With N12, we obtain for CsRbGe$_{2}$F$_{6}$ (Pm) (remark: doubtful) a harmonic mean of the directional hole effective masses of 1.752 mₑ. Calculations on AuAlSe$_{2}$ (Pccm) with r2SCAN+rVV10+SOC yield a harmonic mean of the directional hole effective masses of 0.317 mₑ. With DFT (PBEsol), we obtain for ordered Rb₀.₅K₁.₅ZnSe₂ (Cm) a harmonic mean of the directional hole effective masses of 1.539 mₑ, a Voigt–Reuss–Hill shear modulus of 10.37 GPa, a modulus of elasticity (Hill average) of 27.06 GPa, a highest Γ-point phonon frequency of the simulation cell of 223.1 cm⁻¹, a formation energy referenced to the Ibam phases of K$_{2}$ZnSe$_{2}$ and Rb$_{2}$ZnSe$_{2}$ of 2.469 meV atom⁻¹ and a polycrystalline Poisson's ratio ν (Hill average) of 0.304. With DFT (r2SCAN), we obtain for Rb$_{2}$Mg$_{2}$PSb (P4mm) a harmonic mean of the directional hole effective masses of 0.584 mₑ.